| formula | symmetry | case | functional | net moment [μB per atom] |
|---|---|---|---|---|
| monoclinic ZrVO4 | P2/c | ferromagnetic order | HLE17 | 0.17 |